Computed values

| crystal | space group | case | method | remark | ¹⁷⁷Hf principal hyperfine coupling constant (smallest in magnitude) [MHz] | hafnium-177 hyperfine interaction tensor eigenvalue with the middle absolute value [MHz] | ¹⁷⁷Hf principal hyperfine coupling constant (largest in magnitude) [MHz] |
|---|---|---|---|---|---|---|---|
| o-hafnia | No. 29 | H$_{i}$-Mg$_{Hf}$, charge 0, spin 1/2, about C1 symmetry, nucleus: Hf with 7 O at 2.02 to 2.24 Å, 2.24 Å from the atom with the most spin | HSE | this charge is never the stable one; the electron may be partly the host's own; the isotropic part lacks core polarization | -15.4 | -16.2 | -16.7 |